Q: What does r2SCAN+rVV10 give for r-BN (space group R3m, rhombohedral) (at 1.5 GPa)?
A: The lattice constant a is 2.499 Å, the lattice parameter c is 9.388 Å, the mass per unit volume is 2.435 g/cm^3, the mean nearest-neighbour distance is 1.443 Å, the minimum first-shell distance around N is 1.443 Å and the longest N bond length in the first coordination shell is 1.443 Å.
In the lab, BN (rhombohedral, R3m) at ambient pressure shows a = 2.504, c = 10.01 Å (hexagonal axes) and a density of 2.276 g/cm³.

Q: What does r²SCAN give for B3 BeS?
A: The lattice constant a is 4.873 Å, the mass per unit volume is 2.358 g/cm^3, the mean nearest-neighbour distance is 2.110 Å and the average distance between Be and its 4 nearest neighbours is 2.110 Å.
In experiments on it, a = 4.865 Å (sphalerite, 298 K) and the density is 2.36 g/cm³ (cubic, 298 K).